First-principles data

freestanding (100)-oriented ZrO2 thin film 6 cation layers thick, cut from the ferroelectric orthorhombic Pca2_1 phase, polar axis c, with 1 × (O replaced by NH) on each face per 26 Å² cell
functional: HSE06 on r2SCAN+rVV10 geometries
remark: not checked against measurements; the bare film is only metastable
energy of reaction of the bare film with NH3 to release H2O, per O replaced by NH (exothermic if negative): 1.069 eV

T-phase (P42/nmc) Hf0.5Zr0.5O2 (001) film with 6 layers of metal ions and vacuum on both sides, indexed on a 3.6 × 3.6 × 5.2 Å cell, Hf and Zr in alternate planes, with 1 × (O replaced by NH) on each face per 26 Å² cell
functional: r2SCAN on r2SCAN+rVV10 geometries
remark: not checked against measurements; the bare film is only metastable; it may have no barrier to the lower form; only metastable
energy of reaction of the bare film with NH3 to release H2O, per O replaced by NH (exothermic if negative): 1.072 eV

a free-standing (010) film of 6 cation layers cut from polar orthorhombic (Pca21) HfO2, polar axis c, with 1 HCl taken up on each face per 26 Å² cell
functional: HSE06 on r2SCAN+rVV10 geometries
remark: not checked against measurements; the bare film is only metastable
adsorption energy per HCl relative to the bare film (negative if favorable): -1.926 eV